[r2SCAN+rVV10 with HSE06 band edges] Cu(111) (Fm-3m)/MgF2(110) (P42/mnm) interface (remark: this method failed a lab check: a barrier's change between two metals on one substrate): electron barrier height = 2.95 eV, hole barrier height = 6.68 eV